We ran GLLB-SC on InSc2N3 (Immm, no. 71) and found that its theoretical lowest direct bandgap is 3.282 eV.

We ran DFT (r2SCAN) on Ga2Hg2Sr (I4/mmm, no. 139) and found that its formation energy per atom is -0.36 eV atom⁻¹.

When SnInZn2Ba (I-4m2, no. 119) is calculated with DFT-PBEsol, the average volume per atom is 24.4 Å³/atom.

When tetragonal zircon BiVO4 (I41/amd) is calculated with r²SCANh, the theoretical energy band gap is 3.55 eV.

When MgLa2Ca (P4/mmm, no. 123) is calculated with DFT-PBEsol, the ρ_calc is 4.230 g/cc, the average nearest-neighbour interatomic distance is 3.446 Å, the lattice constant a is 3.996 Å, the cell parameter along the c axis is 8.412 Å and the Mg-site bond length averaged over the 8 nearest neighbours is 3.364 Å.

When unstrained MoB (β, Cmcm) is measured, the band gap is 0 eV (metallic, no gap). We ran DFT (r2SCAN) on β-MoB (+0.5% biaxial strain in the (010) plane) and found that its theoretical energy band gap is 0.00 eV.

We ran DFT (LDA) on Ge3C (P-3m1, no. 164) and found that its theoretical energy band gap is 0.00 eV.

We ran DFT (LDA) on NiV (Pm-3m, no. 221) (remark: doubtful: the cell is unstable against strain in DFT) and found that its c11 is 128.3 GPa, its c12 is 290.3 GPa and its c44 is 56.64 GPa.

When BaP (P-6m2, no. 187) is calculated with DFT (r2SCAN), the average volume per atom is 33.8 Å³/atom.

When NaScSSe (R3m, no. 160) is calculated with GAM, the lowest optical phonon frequency at Γ (imaginary shown as negative) is 76.80 cm^-1.

We ran PBEsol+DMFT on Mo2ZrSe8 (P-3m1, no. 164) and found that its highest long-lived on-site d-electron moment in the paramagnetic (PM) phase is 0.000 μ_B and its max. instantaneous d moment is 1.756 μ_B.

When V2ScYO8 (I-4m2, no. 119) is calculated with GAM, the average volume per atom is 12.9 Å³/atom.